{"compound": "amorphous hydrogenated silicon carbonitride (a-SiCN:H) containing 21 at.% hydrogen (Si46N32C26H28 model)", "system": "reaction Si-N + H2 → Si-H + H-N of one molecule with one Si-N bond, one 1.87 Å Si-N bond singled out for a low TS, attacked Si center bearing 3 N and 1 C, outgoing N attached to 3 Si with its other bonds 108° and 133° from the one that breaks", "method": "PBE0-D3(BJ) on r²SCAN+rVV10 geometries", "remark": "barely checked against measurements; the glass is a bond-switching model; this glass's gap and easiest reactions may be those of defects; probably about 0.2 eV too low, to judge by coupled cluster on molecules", "ETS (vs. free gas + empty glass) [eV]": 1.00, "ΔE‡ relative to the molecule's lowest minimum beside the bond [eV]": 0.19}
{"compound": "Al2SiO5 (amorphous)", "system": "reaction Al-O + H2 → Al-H + H-O of one molecule with one Al-O bond, one bond chosen for a low-lying TS, d(Al–O) = 1.92 Å, ∠Al–O–Al = 124° and 127° from this bond, 5 O on the attacked Al, 3 Al on the leaving O", "method": "rev-vdW-DF2 on r²SCAN+rVV10 geometries", "remark": "barely checked against measurements; a learned potential made the glass; probably about 0.2 eV too low, to judge by coupled cluster on molecules; the search is unsure in glasses with a metal", "ETS (vs. free gas + empty glass) [eV]": 0.79, "ΔE‡ relative to the molecule's lowest minimum beside the bond [eV]": 0.96}
{"compound": "amorphous Si3N4 surface terminated with 4.3 NH2 and 4.3 NH per nm²", "system": "etch step (*N)3Si(NH2) + HF(g) + NH3(g) → (*N)3SiF + NH3(g) + NH3(g) (HF replacing NH2, with NH3 as the proton's relay), Si site, reactant r(Si-N) = 1.73, 1.73, 1.79, 1.79 Å, rupture of the 1.73 Å bond, A_cell = 1.16 nm²", "method": "HSE06-D3(BJ)//r²SCAN+rVV10", "remark": "r2SCAN+rVV10 missed its lab check on barriers; its edge-sharing tetrahedra may be unusually reactive; one patch of a glass that a learned potential made; one site of one small amorphous model; the surface is metastable, as it has a lower form", "transition-state energy relative to the separated reactants [eV]": -0.25, "activation energy of the reverse reaction starting from the adsorbed products [eV]": 1.37}
{"compound": "Si(100)-(2×1), with one Cl on each dimer atom", "system": "etch step (*Ge)2(*GeCl)SiCl + Cl(g) → (*Ge)(*GeCl)SiCl2 + *Ge• (Cl• breaking the Si-Ge back bond, from the Si side; Ge in place of three of the site's Si neighbours), 1.18 nm² cell", "method": "HSE06-D3(BJ)//r²SCAN+rVV10", "remark": "this method missed its lab check on barriers; its electronic state is in doubt; semilocal DFT tends to lower or remove radicals' barriers; the saddle covers only part of the step; the saddle may be that of another motion; without the halogen atom's spin-orbit coupling", "transition-state energy relative to the separated reactants [eV]": -0.73}
{"compound": "hydroxylated (101) surface of α-cristobalite SiO2, 4.9 OH nm⁻², all single silanols", "system": "reaction O-Co(C5H5)* + MeOH → O-Co(OMe)* + CpH (co-reactant's ligand exchange; following O-H* + CoCp2 → O-Co(C5H5)* + CpH; the grafted Co is bonded to one O and one OH of the surface), surface supercell of 1.63 nm²", "method": "HSE06-D3(BJ)//r²SCAN+rVV10", "remark": "r2SCAN+rVV10 missed its lab check on barriers; a spin crossing wasn't calculated; the reference surface isn't in its lowest form; the reference surface relaxed to a lower form", "transition-state energy relative to the separated reactants [eV]": 0.13, "reverse reaction barrier relative to the adsorbed product state [eV]": 0.54}
{"compound": "amorphous GeO2", "system": "reaction Ge-O + NH3 → Ge-NH2 + H-O of one molecule with one Ge-O bond, at one 1.76 Å bond picked as typical, with the attacked Ge bonded to O at 1.76, O at 1.76, O at 1.76 and O at 1.77 Å, and the leaving O to 2 Ge at an angle of 126° to the bond", "method": "r²SCAN+rVV10", "remark": "barely checked against measurements; a learned potential made the glass; probably about 0.2 eV too low, to judge by coupled cluster on molecules; the highest of 2 saddles; includes a lasting rearrangement of the glass; a higher saddle may lie on the way", "ETS (vs. free gas + empty glass) [eV]": 0.79}
{"compound": "amorphous ZrO2", "system": "reaction Zr-O + H2S → Zr-SH + H-O of one molecule with one Zr-O bond, at one 2.18 Å bond picked as typical, with the attacked Zr bonded to 7 O, and the leaving O to 3 Zr at angles of 102° and 103° to the bond", "method": "rev-vdW-DF2 on r²SCAN+rVV10 geometries", "remark": "barely checked against measurements; a learned potential made the glass; other bonds change too; probably about 0.2 eV too low, to judge by coupled cluster on molecules; the search is unsure in glasses with a metal; the attacked bond doesn't fully break; a higher saddle may lie on the way", "ETS (vs. free gas + empty glass) [eV]": 3.98, "ΔE‡ relative to the molecule's lowest minimum beside the bond [eV]": 0.54}
{"compound": "GeSe2 (amorphous)", "system": "reaction Ge-Se + HCl → Ge-Cl + H-Se of one molecule with one Ge-Se bond, at a typical Ge–Se–Ge linkage of 107°, breaking bond 2.35 Å, target Ge bonded to 4 Se, leaving Se to 2 Ge", "method": "PBE0-D3(BJ) on r²SCAN+rVV10 geometries", "remark": "barely checked against measurements; a learned potential made the glass; probably about 0.2 eV too low, to judge by coupled cluster on molecules; the highest of 2 saddles", "ETS (vs. free gas + empty glass) [eV]": 1.33, "ΔE‡ relative to the molecule's lowest minimum beside the bond [eV]": 1.07}